(101)-oriented α-cristobalite SiO2 with a single-silanol surface concentration of 4.9 × 10¹⁴ cm⁻², F atom (bonded to Al; accepting an H bond from O; one of 2 alike) of intact adsorbed AlF3, coverage 0.61 per nm² by PBEsol ΔSCF on r2SCAN+rVV10 geometries (remark: not checked against measurements) -> core-level F 1s binding-energy shift (relative to F bonded to Al in gaseous AlF3) -1.65 eV
pristine Rh(111), F atom (bonded to Rh of the surface; one of 2 alike) of reacted SF6 (split into F3S (on Rh) and 3 × F (on Rh)), coverage 1.01 per nm² by PBEsol ΔSCF on r2SCAN+rVV10 geometries (remark: not checked against measurements; other products may be lower) -> core-level F 1s binding-energy shift (relative to F bonded to S in gaseous SF6, after adding the adsorbate-free surface's work function) -6.59 eV
bare (001) surface of C54-TiSi2, F atom (bonded to C, and to Ti of the surface; F-C 1.57 Å, F-surface Ti 2.10 Å; one of 2 alike) of intact adsorbed hexafluorobutadiene, coverage 0.64 per nm² by RPBE ΔSCF on r2SCAN+rVV10 geometries (remark: not checked against measurements; the thin slab distorts; the surface is metastable, as it has a lower form; at best metastable, as a reacted form is lower) -> core-level F 1s binding-energy shift (relative to F bonded to C in gaseous C4F6, 1.35 Å from its heavy neighbour, after adding the adsorbate-free surface's work function) -4.38 eV
(111) surface of TiN with a full oxygen overlayer where the next nitrogen layer would lie and hydrogen on every third oxygen atom, F atom (bonded to Mo, and to Ti of the surface; accepting an H bond from O; one of 3 alike) of intact adsorbed MoF6, coverage 1.08 per nm² by PBEsol ΔSCF on r2SCAN+rVV10 geometries (remark: not checked against measurements; an idealized termination; may be in another magnetic state; a bond of the surface opens) -> core-level F 1s binding-energy shift (relative to F bonded to Mo in gaseous MoF6, after adding the adsorbate-free surface's work function) -4.77 eV
amorphous Al2O3 with a surface fluorine density of 7.2 nm⁻², F atom (bonded to H, and to Al of the surface; donating an H bond to F) of intact adsorbed HF, coverage 0.90 per nm² by PBEsol ΔSCF on r2SCAN+rVV10 geometries (remark: not checked against measurements; one small patch, and a learned potential made the glass; the surface is metastable, as it has a lower form; at best metastable, as a reacted form is lower; a bond of the surface opens) -> core-level F 1s binding-energy shift (relative to F bonded to H in gaseous HF) -0.24 eV
diamond cubic Si (Fd-3m), vacancy of Si next to interstitial F, charge +1, atom: F with 1 Si at 1.66 Å, part of the defect by r2SCAN ΔSCF (remark: such values missed their lab check, which had only other elements; one k-point can split like atoms by about 0.3 eV) -> core-level F 1s binding-energy shift (relative to interstitial F at charge +1) -2.19 eV, initial-state part of the F 1s shift (relative to interstitial F at charge +1) -2.01 eV, final-state (screening) part of the F 1s shift (relative to interstitial F at charge +1) -0.18 eV
amorphous InGaZnO4 with a surface OH density of 6.9 nm⁻², F atom (bonded to Si; F-Si 1.63 Å; one of 2 alike) of intact adsorbed SiF4, coverage 0.86 per nm² by PBEsol ΔSCF on r2SCAN+rVV10 geometries (remark: not checked against measurements; one small patch, and a learned potential made the glass; the surface is metastable, as it has a lower form; a bond of the surface opens) -> core-level F 1s binding-energy shift (relative to F bonded to Si in gaseous SiF4) -4.04 eV
monoclinic zirconia, nearest-neighbor Cl_O–F_i pair, charge +2, on the O site with 3 Zr at 2.05 to 2.16 Å, atom: F with 3 Zr at 2.21 to 2.38 Å, 5 O at 2.42 to 2.66 Å and 1 Cl at 2.53 Å, part of the defect by HSE06 ΔSCF on r2SCAN geometries (remark: such values missed their lab check, which had only other elements) -> core-level F 1s binding-energy shift (relative to F on O's site at charge +1) -0.71 eV
pristine Mo(110), F atom (in F4Mo; bonded to Mo, and to Mo of the surface; one of 3 alike) of reacted MoF6 (split into F4Mo (on Mo) and 2 × F (on Mo)), coverage 0.89 per nm² by r2SCAN ΔSCF on r2SCAN+rVV10 geometries (remark: not checked against measurements; other products may be lower) -> core-level F 1s binding-energy shift (relative to F bonded to Mo in gaseous MoF6, after adding the adsorbate-free surface's work function) -4.06 eV, initial-state part of the F 1s shift (relative to F bonded to Mo in gaseous MoF6, after adding the adsorbate-free surface's work function) -1.35 eV, final-state (screening) part of the F 1s shift (relative to F bonded to Mo in gaseous MoF6, after adding the adsorbate-free surface's work function) -2.71 eV
HfO2(-111) (monoclinic, hydroxylated, 2.3 terminal OH nm⁻² + 2.3 bridging OH nm⁻²), F atom (in C2F3O2; bonded to C; one of 3 alike) of the adsorbed product of the step OH* + CF3COOH → O2CCF3* + H2O, coverage 0.76 per nm² by r2SCAN ΔSCF on r2SCAN+rVV10 geometries (remark: not checked against measurements; the product may have lower forms) -> core-level F 1s binding-energy shift (relative to F bonded to C in gaseous CF3COOH) -1.12 eV, initial-state part of the F 1s shift (relative to F bonded to C in gaseous CF3COOH) -0.25 eV, final-state (screening) part of the F 1s shift (relative to F bonded to C in gaseous CF3COOH) -0.87 eV
pristine Ru(0001), F atom (in F3W; bonded to W) of the adsorbed product of the step WF4* → WF3* + F* (earlier: WF6 dissociates at its bond to F, then the fragment gives F to the face), coverage 0.99 per nm² by RPBE ΔSCF on r2SCAN+rVV10 geometries (remark: not checked against measurements; the product may have lower forms) -> core-level F 1s binding-energy shift (relative to F bonded to W in gaseous WF6, after adding the adsorbate-free surface's work function) -4.66 eV
O-covered Ir(111) (0.25 ML, fcc sites, 2×2), F atom (bonded to Ir of the surface; F-surface Ir 2.00 Å; one of 2 alike) of reacted NF3 (split into NO (with O from the slab, with no bond to the surface) and 3 × F (on Ir)), coverage 0.98 per nm² by r2SCAN ΔSCF on r2SCAN+rVV10 geometries (remark: not checked against measurements; other products may be lower) -> core-level F 1s binding-energy shift (relative to F bonded to N in gaseous NF3, after adding the adsorbate-free surface's work function) -6.76 eV, initial-state part of the F 1s shift (relative to F bonded to N in gaseous NF3, after adding the adsorbate-free surface's work function) -2.57 eV, final-state (screening) part of the F 1s shift (relative to F bonded to N in gaseous NF3, after adding the adsorbate-free surface's work function) -4.19 eV
pristine Co(0001), F atom (in F4S; bonded to S; F-S 1.55 Å; one of 2 alike) of reacted SF6 (split into F4S (on Co) and 2 × F (on Co)), coverage 1.19 per nm² by RPBE ΔSCF on r2SCAN+rVV10 geometries (remark: not checked against measurements; other products may be lower; a charge-transfer final state, so the main line may lie higher) -> core-level F 1s binding-energy shift (relative to F bonded to S in gaseous SF6, after adding the adsorbate-free surface's work function) -2.66 eV
bare W(110), F atom (bonded to Hf) of intact adsorbed HfF4, coverage 0.88 per nm² by r2SCAN ΔSCF on r2SCAN+rVV10 geometries (remark: not checked against measurements) -> core-level F 1s binding-energy shift (relative to F bonded to Hf in gaseous HfF4, after adding the adsorbate-free surface's work function) -3.14 eV, initial-state part of the F 1s shift (relative to F bonded to Hf in gaseous HfF4, after adding the adsorbate-free surface's work function) -0.74 eV, final-state (screening) part of the F 1s shift (relative to F bonded to Hf in gaseous HfF4, after adding the adsorbate-free surface's work function) -2.40 eV
HZO (No. 7), nearest-neighbor F_O–V_Hf pair, polar orthorhombic phase, Hf and Zr in alternate (001) planes, charge -3, on the O site with 2 Hf at 2.04 to 2.13 Å and 1 Zr at 2.17 Å, atom: F with 1 Hf at 2.14 Å, 1 Zr at 2.16 Å and 3 O at 2.46 to 2.76 Å, part of the defect by r2SCAN ΔSCF (remark: such values missed their lab check, which had only other elements) -> core-level F 1s binding-energy shift (relative to F on O's site at charge +1) -1.82 eV, initial-state part of the F 1s shift (relative to F on O's site at charge +1) -1.77 eV, final-state (screening) part of the F 1s shift (relative to F on O's site at charge +1) -0.05 eV
β-gallium oxide, nearest-neighbor F_O–S_O pair, charge +1, on the O site with 3 Ga at 1.84 to 1.94 Å, atom: F with 3 Ga at 1.95 to 2.22 Å, part of the defect by HSE06 ΔSCF on r2SCAN geometries (remark: such values missed their lab check, which had only other elements) -> core-level F 1s binding-energy shift (relative to F on O's site at charge +1) -0.13 eV
OH/4H-SiC(0001) (1 OH on every top-layer Si), F atom (bonded to Hf; accepting an H bond from O; one of 3 alike) of intact adsorbed HfF4, coverage 1.02 per nm² by r2SCAN ΔSCF on r2SCAN+rVV10 geometries (remark: not checked against measurements; an idealized termination) -> core-level F 1s binding-energy shift (relative to F bonded to Hf in gaseous HfF4) -3.40 eV, initial-state part of the F 1s shift (relative to F bonded to Hf in gaseous HfF4) -1.94 eV, final-state (screening) part of the F 1s shift (relative to F bonded to Hf in gaseous HfF4) -1.46 eV
bare NiAl(110), F atom (bonded to Mo; F-Mo 1.85 Å) of intact adsorbed MoF6, coverage 1.08 per nm² by r2SCAN ΔSCF on r2SCAN+rVV10 geometries (remark: not checked against measurements; partly dissociated, with a bond stretched by over 18%) -> core-level F 1s binding-energy shift (relative to F bonded to Mo in gaseous MoF6, after adding the adsorbate-free surface's work function) -4.55 eV, initial-state part of the F 1s shift (relative to F bonded to Mo in gaseous MoF6, after adding the adsorbate-free surface's work function) -1.69 eV, final-state (screening) part of the F 1s shift (relative to F bonded to Mo in gaseous MoF6, after adding the adsorbate-free surface's work function) -2.86 eV
fluorite calcium fluoride, nearest-neighbor V_Ca–H_i pair, charge -1, atom: F with 1 H at 1.11 Å, 1 F at 2.26 Å and 3 Ca at 2.48 to 2.53 Å, 1.1 Å from the defect by r2SCAN ΔSCF (remark: such values missed their lab check, which had only other elements) -> core-level F 1s binding-energy shift (relative to the perfect crystal) 1.19 eV, initial-state part of the F 1s shift (relative to the perfect crystal) 0.88 eV, final-state (screening) part of the F 1s shift (relative to the perfect crystal) 0.31 eV
pristine Cu(111), F atom (in F3S, which has no bond to the surface; bonded to S; one of 3 alike) of reacted SF6 (split into F3S (with no bond to the surface) and 3 × F (on Cu)), coverage 1.14 per nm² by PBEsol ΔSCF on r2SCAN+rVV10 geometries (remark: not checked against measurements; other products may be lower; a charge-transfer final state, so the main line may lie higher) -> core-level F 1s binding-energy shift (relative to F bonded to S in gaseous SF6, after adding the adsorbate-free surface's work function) -2.55 eV
(0001) surface of β-Si3N4 with NH2 and NH coverages of 6.0 and 6.0 nm⁻², F atom (bonded to Si; F-Si 1.65 Å; one of 2 alike) of intact adsorbed SiF4, coverage 0.67 per nm² by PBEsol ΔSCF on r2SCAN+rVV10 geometries (remark: not checked against measurements) -> core-level F 1s binding-energy shift (relative to F bonded to Si in gaseous SiF4) -5.04 eV
clean NiSi(010) (Pnma setting, b the shortest axis), F atom (bonded to W, and to Si of the surface; F-W 2.13 Å, F-surface Si 1.83 Å) of intact adsorbed WF6, coverage 0.89 per nm² by PBEsol ΔSCF on r2SCAN+rVV10 geometries (remark: not checked against measurements; the thin slab distorts; the surface is metastable, as it has a lower form; partly dissociated, with a bond stretched by over 18%; at best metastable, as a reacted form is lower) -> core-level F 1s binding-energy shift (relative to F bonded to W in gaseous WF6, after adding the adsorbate-free surface's work function) -3.51 eV
MgO (Fm-3m), F on O's site next to interstitial H, charge 0, atom: F with 3 Mg at 1.89 Å, part of the defect by PBEsol ΔSCF on r2SCAN geometries (remark: such values missed their lab check, which had only other elements) -> core-level F 1s binding-energy shift (relative to F on O's site at charge +1) -1.88 eV
zinc-blende SiGe (F-43m), interstitial F next to interstitial H, an ordered alloy, charge 0, atom: F with 1 Si at 1.71 Å, part of the defect by r2SCAN ΔSCF (remark: such values missed their lab check, which had only other elements; one k-point can split like atoms by about 0.3 eV) -> core-level F 1s binding-energy shift (relative to interstitial F at charge -1) 1.38 eV, initial-state part of the F 1s shift (relative to interstitial F at charge -1) 1.09 eV, final-state (screening) part of the F 1s shift (relative to interstitial F at charge -1) 0.29 eV
clean AlN(10-10) surface, F atom (bonded to Al of the surface; F-surface Al 1.68 Å) of reacted SF6 (split into F3S (on N) and 3 × F (on Al)), coverage 1.08 per nm² by HSE06 ΔSCF on r2SCAN+rVV10 geometries (remark: not checked against measurements; other products may be lower) -> core-level F 1s binding-energy shift (relative to F bonded to S in gaseous SF6) -6.34 eV
adsorbate-free CoSi2(111) cut to expose an intact Si-Co-Si sandwich layer, F atom (bonded to Ti; F-Ti 1.76 Å) of intact adsorbed TiF4, coverage 0.91 per nm² by PBEsol ΔSCF on r2SCAN+rVV10 geometries (remark: not checked against measurements) -> core-level F 1s binding-energy shift (relative to F bonded to Ti in gaseous TiF4, after adding the adsorbate-free surface's work function) -3.06 eV
bixbyite In2O3 (Ia-3), C on O's site next to F on O's site, charge -1, atom: F with 4 In at 2.20 to 2.66 Å and 2 O at 2.62 to 2.73 Å, part of the defect by PBEsol ΔSCF on r2SCAN geometries (remark: such values missed their lab check, which had only other elements) -> core-level F 1s binding-energy shift (relative to F on O's site at charge +1) -1.12 eV